First-principles data

Y3NiSn3 in C2/m by r2SCAN+rVV10 -> calculated band gap 0.0 eV
barium strontium bismuth nitride Ba3Sr3Bi2N2 in P6_3/mmc by DFT-r2SCAN -> electronic permittivity by r2SCAN 9.38
La2Be2O5 in C2/c, (001) surface by DFT-r2SCAN -> surface energy 1.3 J/m²
CaZn2(PO4)2 in P-1 by DFT-r2SCAN -> lattice thermal conductivity in its best direction at 300 K by the Boltzmann equation in r2SCAN 2.61 W/(m K)
AlSi3C3N in Pm by SCAN -> volume 10 Å³ per atom
NaCoAs in P4/nmm by G0W0@r2SCAN -> lifetime of electrons at 2 eV by G0W0 2.0 fs, inelastic mean free path of electrons at 2 eV by G0W0 0.8 nm, inelastic mean free path of electrons at 5 eV by G0W0 1.09 nm, lifetime of holes at 2 eV by G0W0 2.7 fs, inelastic mean free path of holes at 2 eV by G0W0 0.2 nm
CaMg3GeN4 in I4_1/a, temperature: 300 by Boltzmann equation in PET-MAD, on a structure that the potential relaxed and DFT didn't -> mean lattice thermal conductivity at 300 K by the Boltzmann equation in a learned potential 4.14 W/(m K), lattice thermal conductivity in its best direction at 300 K by the Boltzmann equation in a learned potential 4.30 W/(m K), lattice thermal conductivity in its worst direction at 300 K by the Boltzmann equation in a learned potential 3.82 W/(m K), ratio of the best direction's lattice thermal conductivity to the worst's at 300 K by the Boltzmann equation in a learned potential 1.13, mean lattice thermal conductivity with one isotope of each element at 300 K by the Boltzmann equation in a learned potential 4.18 W/(m K), mean width of the phonons, as a share of their frequency, at 300 K by the Boltzmann equation in a learned potential 1.63 %
NiWO4 in P2/c by r2SCAN+U -> density 7.91 g/cm³, energy above competing phases -62 meV/atom